Simulation summary

PET-OMAD-S (machine-learned potential) gives Pd$_{4}$AgAu$_{3}$Zn$_{2}$ (space group Amm2, no. 38) a formation energy per atom of -0.3 eV/atom.

r²SCAN predicts that a (100) slab of TaCo$_{4}$Ga$_{3}$ (space group I4/mmm, no. 139) (10.2 Å thick film) has an average nearest-neighbor distance ⟨d$_{NN}$⟩ of 2.477 Å, a vertical distance between the film's topmost and bottommost nuclei of 8.523 Å and a smallest interatomic separation of 2.422 Å.

HSE06 gives Pb$_\text{Ta}$ in Ta$_{2}$Nb$_{2}$MoP$_{5}$ (space group P$\bar{6}$m2, no. 187) (1-in-6 replacement) a DOS within ~0.4 eV of E$_{F}$ of 0.273 states/eV per atom.

Experiment gives Ag (phase not stated) a work function of 4.26 eV (polycrystal, not well substantiated, photoelectric). MS-PBEl gives a (10$\bar{1}$1) slab of 4H-metallic silver (11.4 Å thick film) an E$_{vac}$ − E$_{F}$ of 4.2 eV.

r²SCAN predicts that Va$_\text{Sn}^{0}$ in WMoSn (space group I4/mmm, no. 139) (simulation box of 30 atoms) has a mean radial shift ⟨Δr⟩ of the defect's first neighbours (negative if inward) of -0.049 Å and a maximum atomic displacement in the host lattice of 0.149 Å.

rMS-RPBEl gives a (10$\bar{1}$0) slab of sodium azide (space group R$\bar{3}$m, no. 166) (5.3 Å thick film) an electron affinity (EA) of 2.0 eV.

HSE06 predicts that Va$_\text{Zr}^{0}$ in Zr$_{2}$N (space group P$\bar{3}$m1, no. 164) (N-rich limit, 27-atom supercell) (remark: doubtful: it includes the strain energy of another functional's geometry) has a formation energy of 1.9 eV.

WC gives the (11-20) surface of Ba2NiGe (space group R3m) (6.4 Å film) a theoretical bandgap of 0.0 eV.

r²SCAN predicts that V substituting for Ta in Ta2O5 (space group Cmmm) (1 in 8) has a substitution energy of 2.6 eV.

TM gives a two-dimensional crystal of Ga$_{4}$Te$_{2}$SeS an electron affinity (EA) of 3.9 eV.

r²SCAN gives a (100) slab of FrCuO (space group Cmcm, no. 63) (15.2 Å thick film) an electron affinity (EA) of 1.4 eV.

LDA predicts that a (010) thin film of Cd$_{2}$HgTe$_{3}$ (~14 Å thick ({110} of the parent cubic lattice), outermost Te replaced by S) has an electron affinity (EA) of 5.0 eV.

PBEsol+DMFT predicts that ScZrTiNbC4 (space group Imma) has a largest paramagnetic-state d-shell local moment at long times of 0.000 μB, a max. instantaneous d moment of 1.640 μB and a quasi-particle mass in units of the bare band mass of 1.022.

DD-r²SCANH predicts that a neutral K vacancy (site 2 of 2) in K3Nb2BiO9 (space group P-3m1) (30-atom cell) has a theoretical E$_{LUMO}$ − E$_{HOMO}$ of 0.000 eV, a total spin magnetic moment of the cell of 1 μB and a highest spin moment of any atom of 0.161 μB.

HSE06 gives Au$_\text{Mg}$ (site 1 of 3) in ordered Mg$_{0.75}$Zn$_{0.25}$O (space group Cm, no. 8) (1-in-12 replacement) a theoretical largest energy gap near the Fermi level of 1.252 eV, a theoretical E$_{LUMO}$ − E$_{HOMO}$ of 1.062 eV, a total spin magnetic moment of the cell of 1 μB and a highest spin moment of any atom of 0.423 μB.

PBEsol gives the (11-20) surface of CsAuF6 (space group R-3) (4.0 Å film) an electron affinity (EA) of 6.1 eV.